{"formula": "GaB3N3P", "sg": "Pmm2", "xc": "PET-OMat-S+D3(BJ) (machine-learned potential)", "B0 [GPa]": 108}